According to LDA, Ni3O (space group P6322) has a calculated band gap of 0.00 eV. According to optB86b-vdW, Cu₃Mg (space group Pm3̄m) (lattice fixed to that of Cu₃Ag) has a density of electronic states g(E) within roughly 0.2 eV on either side of the Fermi level of 0.308 states/eV per atom, a VRH shear modulus G of 43.83 GPa, a polycrystalline Young's modulus (Hill) of 115.5 GPa, a c11 of 135.4 GPa, a c12 of 91.01 GPa and a c44 of 68.91 GPa. At the r2SCAN level, ordered Ga₀.₄Al₀.₆P (space group R3m) shows a hole effective mass (harmonic mean over directions) of 0.299 m0. At the PBEsol+DMFT level, MoMnAs (space group P4/nmm) (+1.5% uniaxial strain along [100]) shows a largest screened d-shell local moment in the paramagnetic phase of 3.014 μB and a largest instantaneous d-shell magnetic moment of 3.299 μB. At the vdW-DF-cx level, Sc₅Pt₄Sn (space group P4/mmm) shows a density of electronic states g(E) within roughly 0.2 eV on either side of the Fermi level of 0.643 states/eV per atom. At the r2SCANh level, YAl₅B₂N₈ (space group P3m1) shows a calculated minimum vertical band gap of 3.148 eV. According to HSE06, FrKNaP (space group P-3m1) has a heat of formation of -0.26 eV per atom. According to r2SCAN, BaAgSn₆ (space group P4/mmm) has a V/N of 30.5 Å^3/atom. According to PBEsol, In₃Ga₄P₃Sb₄ (space group R3m) (+2.25% [0001] uniaxial strain, lateral dimensions fixed) has an energy relative to the unstrained structure of 4.530 meV per atom and a uniaxial stress (tension positive) of 2.357 GPa. According to r2SCAN, LiZr3O6 (space group Cm) has a heat of formation of -3.37 eV per atom. At the HSE06 level, Gd₃Al (space group P4mm) (remark: not the ground state) shows a density of electronic states g(E) within roughly 0.4 eV on either side of the Fermi level of 0.623 states/eV per atom and a maximum spin magnetic moment on a single atom of 7.158 μB. According to PBEsol, Ruddlesden–Popper Sr₃V₂O₇ (remark: doubtful) has a heat of formation of -2.90 eV per atom. According to AM05, Na₂PtC₆N₆ (space group P3̄1m) (remark: doubtful: it includes the strain energy of another functional's geometry) has a heat of formation of 0.14 eV per atom. At the PET-MAD-S 1.6 (machine-learned potential) level, Sc₆PBi₅ (space group C2/m) (remark: without LO-TO splitting) shows a top zone-centre optical mode of 290 cm-1. According to PBEsol+DMFT, CaMgCo₂Si₂ (space group P3̄m1) (at 3 GPa) has a largest screened d-shell local moment in the paramagnetic phase of 0.186 μB, a largest instantaneous d-shell magnetic moment of 1.328 μB and a quasiparticle mass renormalization of 1.327. At the r2SCAN level, CaLi4P2 (space group Cmmm) (remark: doubtful: two programs disagree under PBEsol) shows a V/N of 18.0 Å^3/atom. At the DD-RSH-CAM level, Y₂AsPO₆ (space group R3m) (lattice fixed to that of Sc₂AsPO₆) shows a calculated band gap of 6.39 eV. According to r2SCAN, Pu₃Sn (space group P4mm) (under biaxial strain of +1.5% in the (100) plane, other dimensions fixed) has a density of electronic states g(E) within roughly 0.4 eV on either side of the Fermi level of 1.837 states/eV per atom, an energy relative to the unstrained structure of 2.955 meV per atom and a ⟨σ_∥⟩ (tension positive) of 1.478 GPa. According to WC, half-Heusler ErNiBi has a density of electronic states g(E) within roughly 0.2 eV on either side of the Fermi level of 5.960 states/eV per atom, a mean Fermi speed of 0.357 10⁵ m/s, an electron spin polarization in an energy window around E_F of -94.40 % and a maximum spin magnetic moment on a single atom of 2.568 μB. According to r2SCAN, Zr₃PdNiCuAl₃ (space group P6̄) ((112̄0) in-plane biaxial strain of +0.75%) has a density of electronic states g(E) within roughly 0.2 eV on either side of the Fermi level of 0.547 states/eV per atom, an energy relative to the unstrained structure of 1.294 meV per atom and a ⟨σ_∥⟩ (tension positive) of 1.582 GPa. According to r2SCAN, Zr₄Ni₇Ge₆ (space group Im3̄m) has a V/N of 14.5 Å^3/atom. At the MS-PBEl level, C₁₀Br₈N₂ (space group P2₁/c) shows a hole effective mass (harmonic mean over directions) of 3.895 m0. According to r2SCAN, Ti3Sb4 (space group I4/mmm) has a mass per unit volume of 7.061 g/cm^3, a mean nearest-neighbour (NN) spacing of 2.851 Å, a lattice parameter a of 3.676 Å, a c of 21.95 Å and an average distance from the Ti site to its first coordination shell of 3.100 Å. At the r2SCAN+D3(BJ) level, Bi3InS6 (space group R-3m) (R-3m order with 17% unlike pairs) shows a heat of formation of -0.55 eV per atom. At the r2SCAN+rVV10 level, ordered W₀.₅Mo₀.₅Te₂ (space group Amm2) shows a calculated minimum vertical band gap of 1.130 eV. At the HSE06 level, NbMn₂Fe (space group P4/mmm) shows a density of electronic states g(E) within roughly 0.2 eV on either side of the Fermi level of 0.463 states/eV per atom, an electron spin polarization in an energy window around E_F of -26.42 % and a maximum spin magnetic moment on a single atom of 3.237 μB. At the MS0 level, Nb₃Mo₃Ni₂ (space group P4mm) shows a V/N of 15.2 Å^3/atom. Experiment gives unstrained SiC (α, wurtzite, P63mc) an electron mass of 0.6 m_e. At the r2SCAN+D3(BJ) level, 36H-silicon carbide (space group P3m1) ((0001) in-plane biaxial strain of -0.75%) shows an average electron effective mass of 0.50 m0. At the PBEsol level, Fe₂Sb₃ (space group R3̄c) (under biaxial strain of +1.5% in the (0001) plane, other dimensions fixed) shows a mean nearest-neighbour (NN) spacing of 2.526 Å, a shortest Fe–X distance (X in the first shell) of 2.526 Å and a first-shell Fe bond distance (max.) of 2.578 Å. According to PBEsol, ordered Cs₃OCl₀.₅Br₀.₅ (space group Cmmm) (lattice fixed to that of Rb₆O₂ClBr) has a compression modulus of 33 GPa. At the HSE06 level, MnCo₅Tl₆ (space group Cmmm) ((001) in-plane biaxial strain of +1%) shows a calculated band gap of 0.00 eV. At the MACE-MPA-0 (machine-learned potential) level, ZrTa₃C₃Si (space group R3m) shows a c44 of 71.91 GPa, a Voigt-Reuss-Hill Poisson ratio ν_VRH of 0.317, a polycrystalline P-wave velocity of 5.638 km s⁻¹, a transverse elastic wave velocity in the polycrystal of 2.917 km s⁻¹ and a Θ_D (elastic) of 412.2 K.